First-principles data

Compound	Symmetry	Functional	Refractive index along the b axis at 589 nm	Principal index of refraction at λ = 589 nm with vibration direction 33° from c	Real part of the refractive index at 589 nm with the electric field 25° off the a axis
monoclinic BaYb(CN2)Cl2	Cm	r²SCAN shifted to the HSE06 gap with spin–orbit coupling	1.96	1.98	2.16